DFT results

crystal & symmetry & system & method & remark & ω$_{max}$(Γ) [1/cm] \\
\hline
Ti$_4$Fe & I4/m & under an applied pressure of 3 GPa & EAM (force field) & without LO-TO splitting & 317 \\
Hf$_2$WIn & P4/mmm & - & HSE & without LO-TO splitting & 176 \\
In5As4Sb & R3m & on the lattice of In5P4Sb & MACE-MPA-0 (machine-learned potential) & without LO-TO splitting & 237 \\
RbAgF$_2$ & R-3m & - & r²SCAN & without LO-TO splitting & 477 \\
Zr$_3$C$_2$ & P-3m1 & +1.5% (11-20) biaxial strain & rev-vdW-DF2 & without LO-TO splitting & 558 \\
Mg2Cd4S3Se3 & Cm & on the lattice of Mg2Pb4S3Se3 & MACE-MPA-0 (machine-learned potential) & without LO-TO splitting & 289 \\
BaSr3Cl4F4 & I4mm & - & SevenNet-0 (machine-learned potential) & without LO-TO splitting & 258 \\
KNa2VO4 & I-42m & at 2.5 GPa & GGA-PBEsol & without LO-TO splitting & 825 \\